| Compound | Symmetry | System | Functional | Remark | Result |
|---|---|---|---|---|---|
| aqueous Hf-O scission with OH⁻ as the etching species (Hf(OH)3-OHf(OH)3 cluster for HfO2) | - | hydrolytic pathway, 1 M etchant, 4 added explicit waters | r2SCAN-D4/SMD//B3LYP-D4 | this method missed its lab check; the metal has fewer neighbors than in many solids, so may react far more easily than its film; the metal may hold too few waters; ωB97M-V's barriers on metals are below measured ones; forms with a further bridge, which can be much lower, were left out | Gibbs energy of activation at 25 °C taken as the largest increase from the reactants or any preceding minimum 54.3 kJ/mol; log10 of the Eyring rate constant per bond (s⁻¹) at 25 °C and 1 M etchant 3.3 |
| S diffusion along the coincidence interface of Rh(111) with Ti-terminated TiN(111) | - | matched at 16:13 surface cells, rotated by 13.9°, TiN strained by -0.4% and -0.4% | DFT (r2SCAN) | this method missed its lab check; an idealized interface | segregation energy from the Rh lattice interior, most stable bulk site as reference (negative = stable segregation) -0.74 eV |
| 4H-SiC | - | O_i-Al_Si complex, 4H polytype, charge +1, Cs symmetry, atom: the defect's Al, with 1 O and 3 C as neighbours | DFT (r2SCAN) | - | Einstein frequency along the stiffest axis (all other atoms fixed) 494 cm-1; middle principal Einstein frequency of the atom with the rest of the lattice held fixed 452 cm-1; lowest vibrational wavenumber from the single-atom partial Hessian (all other atoms frozen) 370 cm-1 |
| Ge(111) surface with each topmost Ge atom bonded to one H atom | - | etch step (*Ge)3GeBr + HBr(g) → (*Ge)2GeBr2 + *GeH (HBr breaking the Ge-Ge back bond), supercell cross-section 1.25 nm² | r2SCAN+rVV10 | - | newly formed Ge–Br bond distance in the product state 2.36 Å; newly formed Ge–H bond distance in the product state 1.55 Å |
| CH2CCH2* dissociation to CH2CCH* + H* at the (111) surface of platinum | - | - | harmonic transition-state theory on RPBE//rev-vdW-DF2 | - | log10 of the forward rate coefficient in s⁻¹ at 200 °C 5.1; log10 of the forward rate coefficient in s⁻¹ at 300 °C 6.5; log10 of the forward rate coefficient in s⁻¹ at 400 °C 7.5; 300 °C reverse rate constant per site at unit coverages, log10(k/s⁻¹) 6.2; log10 of the reaction probability per incident gas molecule at 300 °C -0.8 |
| hydrolysis of Si-O in the SiF2-O linkage of the SiF2O(SiH2O)2 ring (cluster model of strained SiO2) by water with H3PO4 assisting, in aqueous solution | - | associative attack at 1 molar etchant, with 3 more water molecules included explicitly | ωB97M-V/SMD//B3LYP-D4 | this method missed its lab check | relative Gibbs energy of the adduct INT2 (25 °C, separated reactants as zero) 35.4 kJ/mol; Gibbs free energy change from the isolated reactants to the third transition state (coupled Si-O cleavage and H transfer) at 25 °C 35.9 kJ/mol |
| InAl3P4 | P-43m, cubic | Na_In center, ordered phase of the alloy | hybrid DFT (HSE06) | - | emission FWHM at room temperature for electron capture in charge state -1 0.32 eV |
| the gas-phase ligand exchange Mo((CH3)3CN)2(N(CH3)2)2 + SiH2Cl2 → MoH((CH3)3CN)2(N(CH3)2) + SiHCl2N(CH3)2 | - | - | PW6B95-D3(BJ)//ωB97X-D3(BJ) | not checked against measurements | enthalpy of reaction at 298 K -19.8 kJ/mol |
| CH3C(CH2)OH adsorbed on Ir(100) | - | - | RPBE//rev-vdW-DF2 | the same calculation in rev-vdW-DF2 missed its lab check | adsorbate binding energy (negative = attractive) -0.61 eV; reaction energy to form it from the gases CH4, H2O and H2 3.11 eV |
| cristobalite-like GeSe2 | I-42d, tetragonal | Re_Ge center | hybrid DFT (HSE06) | this charge state isn't settled | nearest-neighbour Re–Se distance, charge state -3 2.27 Å; off-center displacement of Re (charge state -3) 0.55 Å |
| AlN(10-10) surface with every topmost Al capped by one NH2 and every topmost N by one H | - | C atom (bonded to 3 H and Ga; C-Ga 1.98 Å) of intact adsorbed GaMe3, at a coverage of 1.08/nm² | PBEsol ΔSCF on r2SCAN+rVV10 geometries | its lab check passed, but had no case like this | E_B(C 1s) (adsorbate-free surface E_vac = 0, calibrated to one experimental line) 287.44 eV |
| PtAl | P213, cubic | free-standing (100) nanofilm (thickness 0.73 nm), 6-atomic-layer slab, both surfaces Al/Pt-terminated and cut 0.92 Å above the next Al/Pt layer, ordered O adlayer on the top surface at 4.2 atoms/nm² | PBEsol on rescaled r2SCAN geometries | this method missed its lab check on elements' work functions | electron work function W, mean of the top and bottom sides 4.96 eV |